Computed values

PBEsol predicts that the (11-20) surface of BaInGe (P3m1) (6.8 Å film) has a work function of 3.3 eV.
PBEsol gives BaCaZn(100) (I4mm) (13.5 Å film) a work function of 2.8 eV.
HSE12+SOC predicts that phosphorus replacing selenium (next to 1 Nb and 2 Ti) in a sheet of Nb$_2$TiSe$_6$ (1 in 18) has a work function of 5.1 eV.
HISS gives WNi$_2$(10-10) (P6/mmm) (10.5 Å film) a work function of 4.9 eV.
r²SCAN+SOC predicts that Ca$_2$AuGa(010) (Amm2) (6.1 Å film) has a work function of 3.2 eV.
WC gives IrPdGe(100) (P4/nmm) (3.8 Å film) a work function of 5.1 eV.
MGGAC gives the (11-20) surface of NiPt (P3m1) (8.0 Å film) a work function of 4.8 eV.
r2SCAN gives the (001) surface of Ti5NbAl6 (Immm) (17.8 Å film) a work function of 4.0 eV.